First-principles data

Interstitial H complexed with an Al atom occupying a Hf lattice site (H_i–Al_Hf) in monoclinic HfO2 (space group P21/c, monoclinic) (charge -1, spin 1/2, about C1 symmetry, nucleus: H with 1 O at 0.97 Å and 1 Hf at 2.56 Å, part of the defect, 2.56 Å from the atom with the most spin) was studied in HSE06 hybrid DFT (remark: this charge is never the stable one), where its ¹H HFC Axx (principal value of smallest magnitude) equals 0.02 MHz, its intermediate-magnitude principal value of the ¹H hyperfine tensor equals 0.70 MHz and its ¹H A-tensor principal component of greatest magnitude equals 6.12 MHz. Within r2SCAN meta-GGA, S substituted for Si at the (113) twin boundary in TiSi2 (C54 structure) (2.79 solute atoms per nm², with a the shortest axis and c the longest) (remark: the solute changed the boundary's structure) is found to have a smallest distance between an sulfur atom and any titanium atom of 2.32 Å, a smallest distance between an sulfur atom and any silicon atom of 2.50 Å, a Bader charge qB of the S impurity of -1.35 e and a solute-induced expansion normal to the boundary (relative to the clean boundary) of 0.00 Å. hydrogen at the Σ11 [1-10](113) symmetrical tilt grain boundary in body-centered cubic molybdenum (interstitial solute, areal density 1.01 nm⁻²) was studied in LAK + Landauer transport (remark: the same calculation in r2SCAN missed its lab check on pure metals' clean boundaries; may not be converged), where its excess specific resistance relative to the clean boundary equals -0.007 fΩ m², its resistance-area product equals 0.903 fΩ m², its mean reflection coefficient for electrons equals 51.5 % and its ballistic Landauer conductance per unit area equals 0.5701 ×10¹⁵ S/m². Within HSE06 ΔSCF on r2SCAN+rVV10 geometries, a C atom (in a molecule with no bond to the surface; bonded to 2 O and C) of intact adsorbed acetic acid on β-Si3N4(0001) surface with 6.0 NH2 and 6.0 NH groups per nm² (at a coverage of 0.67/nm²) (remark: not checked against measurements; less sure, as electrons probably drifted into a level that the hole pulls down) is found to have a C 1s XPS chemical shift referenced to the C atom bonded to C and 2 O in the free AcOH molecule of -2.35 eV. Within r2SCAN meta-GGA, an In-site vacancy complexed with a Si atom occupying a Ga lattice site (V_In–Si_Ga) in monoclinic ZnGaInO4 (space group P2/m, monoclinic) (row-type Ga/Zn order, net charge -2, at the In position surrounded by 6 O between 2.15 and 2.21 Å away) is found to have a Bader partial charge q on one oxygen atom lying 1.1 Å from the defect center of -1.49 e, a Bader partial charge q on one oxygen atom lying 1.9 Å from the defect center of -1.49 e, a 2-atom average of the O net atomic charge (Bader) at 2.7 Å from the defect center of -1.27 e, a Bader partial charge q on one indium atom lying 2.8 Å from the defect center of 1.96 e, a 2-atom average of the O net atomic charge (Bader) at 2.9 Å from the defect center of -1.50 e and a Bader partial charge q on one oxygen atom lying 3.1 Å from the defect center of -1.25 e. the aqueous reaction Si(OH)3-OH + H2PO4⁻ (Si–O bond scission) (microsolvated by 3 extra waters, 1 mol/L etchant, associative route) was studied in r2SCAN-D4/SMD//B3LYP-D4 (remark: this method missed its lab check; the change with temperature is unreliable), where its log10 of the Eyring rate constant per bond (s⁻¹) at 80 °C and 1 M etchant equals 3.9 and its log10 of the Eyring rate constant per bond (s⁻¹) at 160 °C and 1 M etchant equals 3.8. Within rev-vdW-DF2, the reaction Al(CH3)Cl2* → AlCl2* + CH3* on Rh(111) (remark: this method missed its lab check) is found to have a forward activation barrier from the adsorbed reactant of 0.07 eV and an apparent activation energy relative to the gas-phase reactant of -1.99 eV. The reaction Hf(NMe2)4 → Hf(NMe2)3* + NMe2* (Hf(NMe2)4 = tetrakis(dimethylamido)hafnium) on pristine (100) surface of TiN (1.16 nm² supercell, gas pressure 10 Pa) was studied in transition-state theory on optB88-vdW//r2SCAN+rVV10 (remark: r2SCAN+rVV10 missed its lab check on sticking probabilities; crowded by its periodic images; the product can fall back, so it assumes a further step that takes 1 s; with estimated vibrations), where its log10 of the net rate per site in s⁻¹ at 150 °C, for this reaction in the absence of competing ones equals -7.8, its log10 of the net rate per site in s⁻¹ at 250 °C, for this reaction in the absence of competing ones equals -6.6, its log10 of the net rate per site in s⁻¹ at 350 °C, for this reaction in the absence of competing ones equals -5.8 and its log10 of the net rate per site in s⁻¹ at 450 °C, for this reaction in the absence of competing ones equals -6.0. A Si atom (bonded to 4 O at 1.60 to 1.65 Å; 3.4 Å from the defect's centre; 2.3 Å into the amorphous SiO2 from the interface) at interstitial H (charge +1; 2.1 Å into the amorphous SiO2 from the interface) in a stack of a-HfO2 on a-SiO2 was studied in r2SCAN ΔSCF on HSE06 geometries (remark: atoms' shifts narrowly missed their lab check; one small model of the interface; the frozen core made Si's shifts 12% too large in test molecules; not converged with the cell's size), where its Si 2p BE shift vs. the same atom without the defect equals 0.26 eV. Within r2SCAN meta-GGA, wurtzite-structure Al0.75Sc0.25N with 8.33% of its cation sites occupied by La ((0001) layer, +2% biaxial strain, one quasi-random Al32Sc12La4N48 structure, lowest polarization-inversion path found with no constraint on the path, 48 formula units) (remark: not checked against measurements) is found to have a ferroelectric switching barrier of 48.3 meV per formula unit. the aqueous cleavage of the Si-Si bond of SiH2(OH)-SiH2BH3⁻ (a cluster model of boron-doped silicon) by water (extra explicit H2O: 3, medium: pure water, path: associative, not the lowest found) was studied in ωB97M-V/SMD//B3LYP-D4 (remark: this method missed its lab check), where its ΔG‡(25 °C, largest rise from reactants or any earlier minimum) equals 178.9 kJ/mol. wurtzite AlN co-doped with Li (16.7% of cation sites) and Ta (16.7% of cation sites) (fully relaxed, single Al32Li8Ta8N48 SQS, single domain) was studied in DFT (PBEsol) (remark: not checked against measurements), where its piezoelectric tensor element e31 equals -0.69 C/m², its piezoelectric tensor element e15 equals -0.12 C/m² and its substrate-clamped piezoelectric coefficient (e31,f) equals -4.92 C/m². The reaction SiH2Cl2(g) → SiHCl2* + H* (dissociative adsorption) at the two atoms of one dimer (bare Si and bare Si) on otherwise H-terminated Si(001)-(2×1) (slab model with a 2.36 nm² lateral cell) was studied in r2SCAN+rVV10, where its transition-state interatomic distance of the Si–Si bond made in the reaction equals 2.95 Å, its d(H–Si) at the TS (bond formed) equals 1.68 Å, its TS bond length of the Si–H bond that is cleaved equals 1.60 Å and its lower bound on the imaginary vibrational wavenumber of the transition state equals 84 1/cm. Within DFT (PBEsol), a cluster of 5 Ti atoms on the clean (100) surface of distorted cubic TaN (most stable 3D or vertical isomer) (remark: a soft, vacancy-free slab, unlike the real crystal) is found to have a closest Ti···Ti contact within the cluster of 2.41 Å, a distance to the nearest surface N atom of 1.95 Å, a Q_Bader of the cluster of 2.33 e, a μ_spin(cluster), Hirshfeld of 0.0 Bohr magnetons and a cluster–support adhesion energy, E_adh (gas-phase cluster fixed in the adsorbed geometry as reference, positive for binding) of 14.02 eV. an intermediate in the gas-phase exchange of ligands between MoO2I2 and BH3 to give MoH(O)2I and BH2I (singlet, whose only reacting bonds are the old Mo-I and the new Mo-H, off the path) was studied in ωB97X-D3(BJ), where its entropy relative to the separated reactants at 298 K and 1 bar equals -129.0 J/(mol K), its length of the additional O-B bond between the two reactants equals 1.35 Å, its O–B Mayer BO (additional inter-reactant bond) equals 1.11 and its Σq_Hirshfeld (atoms of reactant 1) equals -0.06 e. Within LAK on r2SCAN geometries, an O atom (bonded to 2 In and 2 Ga; 2.99 Å from the defect) at interstitial H (charge -1; as H on metal; nearest metals Zn at 1.6 Å, In at 2.1 Å, Zn at 2.6 Å, Zn at 2.7 Å and Zn at 3.1 Å) in amorphous In-Ga-Zn oxide (In:Ga:Zn = 3:1:2) (remark: such values missed their lab check; a learned potential made the glass; usually not the lowest form at this charge) is found to have an oxygen-17 quadrupolar coupling C_Q of 2.97 MHz. the N_O defect in a-In-Ga-Zn-O with a cation ratio of In:Ga:Zn = 4:2:3 (charge +1, as N bonded to an O, with O bonded to In at 2.11 Å, and N bonded to Ga at 1.87 Å, Zn at 1.95 Å, Zn at 1.98 Å) was studied in r2SCAN meta-GGA (remark: a learned potential made the glass), where its length of the O–N bond equals 1.487 Å, its ω_max of the defect (harmonic, host fixed) equals 860 1/cm, its Bader charge of that O equals -0.87 e and its Bader charge of that N equals -0.92 e. Within RPBE//rev-vdW-DF2, Co(CH3CH(CH2)CH3)Cl adsorbed on Al/Co-terminated CoAl(110) (remark: the same calculation in rev-vdW-DF2 missed its lab check; the program warned about an electronic state) is found to have a formation energy referenced to solid Co and gas-phase CH4, HCl and H2 of 3.51 eV. Within transition-state theory on r2SCAN+rVV10, the reaction Ru(tmm)(CO)3 → C7H5O3Ru* + H* (by C-H scission; Ru(tmm)(CO)3 = tricarbonyl(trimethylenemethane)ruthenium) at a full inhibitor layer of trimethylamine (bound by NMe3 → C3H8N* + ½ H2; 3.2 per nm²) on pristine Ru(0001) (1.57 nm² supercell, gas pressure 10 Pa) (remark: not checked against measurements; with estimated vibrations) is found to have a kB T² d ln k/dT for the reaction from the adsorbed state at 250 °C of 1.07 eV, a base-10 logarithm of the Arrhenius A factor for reaction from the adsorbed precursor state in s⁻¹ at 250 °C of 12.5, a lg(k/s⁻¹) for the reaction starting from the adsorbed state, 250 °C of 2.1, a log10 kr (reverse reaction, kr in s⁻¹) at 250 °C of 7.8 and a log10 of the reaction probability per surface collision at 250 °C of -9.8. Within transition-state theory on HSE06-D3(BJ)//r2SCAN+rVV10, the reaction CH3* + H* → CH4(g) (recombinative desorption) at two bonded surface atoms (Si-CH3 and C-H) on otherwise H-terminated 4H-SiC(11-20) (slab model with a 1.07 nm² lateral cell) (remark: r2SCAN+rVV10 missed its lab check on barriers) is found to have a log10 k (k in s⁻¹) at 1100 °C of 1.2, a log10 k (k in s⁻¹) at 1350 °C of 3.2 and a log10 k (k in s⁻¹) at 1600 °C of 4.6. the gas-phase dissociative ionization e⁻ + Si(OH)(OMe)3 → Si(OMe)3⁺ + OH + 2 e⁻ was studied in ωB97M-V//ωB97X-D3(BJ) (remark: not checked against measurements), where its thermodynamic threshold (T = 0 K) equals 11.89 eV. Within r2SCAN+rVV10//rev-vdW-DF2, Ru(CH2C(CH)CH2) adsorbed on Al-terminated RuAl(100) precovered with 1.9 tmm per nm² (1.07 nm² cell, tmm: trimethylenemethane) (remark: the same calculation in rev-vdW-DF2 missed its lab check on clean surfaces) is found to have a ΔEf (vs. Ru(s), CH4(g), H2(g)) of 5.45 eV and an E_ads − E_ads(clean surface), positive if weaker of -0.31 eV. Within DD-r2SCAN, a Nb atom occupying a Si lattice site (Nb_Si) in quartz (SiO2) (space group P3221, trigonal) (total magnetic moment 1 μB for q = 0 and 2 μB for q = -1) (remark: such values missed their lab check) is found to have a reorganization energy in charge state 0, from the optimized geometry of charge state -1 of 1.39 eV, a S (q = 0, from the q = -1 geometry) of 34, a ħω_eff, charge state q = 0, along the 0/-1 configuration coordinate of 34 meV, a reorganization energy in charge state -1, from the optimized geometry of charge state 0 of 1.35 eV, a S (q = -1, from the q = 0 geometry) of 33 and a ħω_eff, charge state q = -1, along the 0/-1 configuration coordinate of 34 meV. Within PBE0-D3(BJ), the gas-phase reaction Rh(acac)3 → Rh(acac)2 + acac (acac: acetylacetonato) is found to have a Rh-O bond length to the leaving ligand in the reactant of 1.991 Å, a total Mayer-Wiberg bond order to the leaving ligand of 0.84, an atoms-in-molecules (AIM) charge on the leaving ligand in the reactant of -0.51 e and a bond snapping energy (electronic, unrelaxed fragments) of 447 kJ/mol.